Computed values

According to DFT-HSE06, a nitrogen–gallium divacancy in wurtzite GaN [P6<sub>3</sub>mc, hexagonal] (charge +3, spin 3/2, about Cs symmetry, nucleus: Ga with 4 N at 1.93 to 1.95 Å, 1.93 Å from the atom with the most spin, mean of 2 alike) (remark: a state with opposed spins is lower; the ground state is unsure; the isotropic part lacks core polarization) has a principal ⁶⁹Ga hyperfine value (smallest in size) of -36.9 MHz, a principal ⁶⁹Ga hyperfine value (middle in size) of -37.1 MHz and a principal ⁶⁹Ga hyperfine value (largest in size) of -38.3 MHz.
According to DFT-HSE06, a pair made of a gallium monovacancy and fluorine at the oxygen position in β-Ga<sub>2</sub>O<sub>3</sub> [C2/m, monoclinic] (charge 0, spin 1, on the Ga site with 4 O at a mean 1.84 Å and the O site with 3 Ga at a mean 1.91 Å, about C1 symmetry, nucleus: Ga with 6 O at 1.89 to 2.03 Å, part of the defect, 3.69 Å from the atom with the most spin) (remark: the isotropic part lacks core polarization) has a principal ⁶⁹Ga hyperfine value (smallest in size) of -42.8 MHz, a principal ⁶⁹Ga hyperfine value (middle in size) of -43.7 MHz and a principal ⁶⁹Ga hyperfine value (largest in size) of -46.8 MHz.